Computed values

Formula & Space group & System & Method & Remark & Ionisation energy [eV] & experiment \\
\hline
monoclinic Ca$_{3}$Ag$_{2}$F$_{8}$(001) & P2/m, no. 10 & thickness t = 9.6 Å & r²SCAN & - & 6.47 & - \\
monoclinic Co$_{2}$Ge$_{3}$O$_{8}$(100) & C2/m, no. 12 & thickness t = 14.3 Å & r²SCAN & doubtful: the cells may be in different spin or electronic states, so their differences needn't come from the stated change & 4.83 & - \\
orthorhombic TlO4Cl & Pnma & (001) surface, 11.2 Å film & TASK & - & 7.78 & - \\
YInSe3 & R3m & sheet, 1 layer & LDA & doubtful & 4.88 & - \\
orthorhombic HgS (mercuric sulfide) & Pmn2$_{1}$, no. 31 & (100) surface plane, thickness t = 3.8 Å & LDA & - & 5.52 & HgS (phase not stated): ionisation energy = 5.9 eV (photoelectric threshold) \\
Ag2TlAsS4 & I222 & (010) surface, 10.2 Å film & r²SCAN & - & 5.41 & - \\
monoclinic NbTeSeI$_{2}$ & C2/m, no. 12 & two-dimensional crystal, 2 layers thick & HSEsol & - & 5.38 & - \\
monoclinic Sr$_{2}$SiF$_{8}$(001) & C2/m, no. 12 & thickness t = 4.4 Å & GGA-PBEsol & - & 8.04 & - \\
tetragonal BaAlSiF(100) & P4/nmm, no. 129 & thickness t = 4.2 Å & HSE & - & 3.97 & - \\
tetragonal AgGa$_{2}$AsSe$_{2}$(100) & I$\bar{4}$m2, no. 119 & thickness t = 4.0 Å & HSE12 & - & 5.04 & - \\
tetragonal CdTe (cadmium telluride) & P4$_{2}$/mnm, no. 136 & (100) surface plane, thickness t = 11.9 Å & r²SCAN & - & 5.64 & CdTe (phase not stated): ionisation energy = 5.78 eV (p-type, quoted as hole affinity) \\
monoclinic ScNbO$_{4}$ (scandium niobate) & C2/c, no. 15 & (010) surface plane, thickness t = 10.5 Å & vdW-DF2 & doubtful: the cells may differ in a second way, such as a distortion that only some of them made, so their differences needn't come from the stated change & 6.77 & - \\
monoclinic Mg$_{2}$Sn$_{2}$GeO$_{8}$(100) & C2/m, no. 12 & thickness t = 10.0 Å & r²SCAN & - & 6.68 & - \\
monoclinic AuTlBr$_{4}$ & C2/m, no. 12 & two-dimensional crystal, 3 layers thick & r²SCAN+rVV10 & - & 6.91 & - \\
delafossite ScAgO$_{2}$(11$\bar{2}$0) & - & thickness t = 8.0 Å & GGA-PBEsol & - & 4.74 & - \\
orthorhombic ZrSnTe$_{4}$ & Cmc2$_{1}$, no. 36 & two-dimensional crystal, 1L & HSE12 & - & 5.15 & - \\
trigonal CrSCl (chromium sulfide chloride) & P3m1, no. 156 & two-dimensional crystal, 2 layers thick & HSE & doubtful & 7.86 & - \\
orthorhombic Pb$_{3}$Sn$_{2}$SeTe$_{4}$(100) & Imm2, no. 44 & thickness t = 4.5 Å & HISS & - & 4.98 & - \\
rhombohedral NiCuF$_{6}$(11$\bar{2}$0) & R$\bar{3}$, no. 148 & thickness t = 9.7 Å & HSEsol & doubtful: this k-mesh is coarse for a metal & 10.69 & - \\
β-SrHN(010) & - & thickness t = 9.7 Å & GGA-PBEsol & - & 2.84 & - \\
trigonal Sr$_{2}$CdO$_{3}$(10$\bar{1}$0) & P$\bar{3}$m1, no. 164 & thickness t = 6.1 Å & r²SCAN & doubtful: the cells may differ in a second way, such as a distortion that only some of them made, so their differences needn't come from the stated change & 4.57 & - \\
cobaltite (cobalt arsenic sulfide) & - & (010) surface plane, thickness t = 11.0 Å & PBEsol+U & - & 5.04 & - \\
Bi4Sb2Se4Te5 & Cm & sheet, 1 layer & r²SCAN+D3(BJ) & doubtful & 5.43 & - \\
tetragonal BaGd$_{2}$PdO$_{5}$(101) & P4/mbm, no. 127 & thickness t = 6.5 Å & r²SCAN & - & 4.08 & - \\
rhombohedral ordered MoSe$_{1.75}$S$_{0.25}$ & R3m, no. 160 & two-dimensional crystal, 1L & r²SCAN+rVV10 & doubtful & 5.54 & - \\
trigonal Rb$_{2}$NaMnH$_{6}$(11$\bar{2}$0) & P$\bar{3}$m1, no. 164 & thickness t = 11.9 Å & r²SCAN & - & 1.91 & - \\
orthorhombic BaMnF$_{4}$ (barium manganese fluoride) & Cmc2$_{1}$, no. 36 & (010) surface plane, thickness t = 15.1 Å & r²SCAN+rVV10 & not the ground state & 4.25 & - \\
LiCl (lithium chloride) & - & (110) surface slab, approximately 12 Å thick, with Ag on the outermost Li sites & PBEsol+D3(BJ) & - & 5.81 & - \\
Mo$_{3}$S$_{2}$Se$_{4}$ & - & two-dimensional crystal & HSE & doubtful & 5.69 & - \\
orthorhombic HCdOF(100) & Pmn2$_{1}$, no. 31 & thickness t = 12.1 Å & r²SCAN+rVV10 & - & 6.58 & - \\
trigonal BaTlAs(11$\bar{2}$0) & P3m1, no. 156 & thickness t = 11.5 Å & r²SCAN & - & 3.50 & - \\
triclinic SiAsS & P$\bar{1}$, no. 2 & two-dimensional crystal, 2 layers thick & HLE17 & - & 6.79 & - \\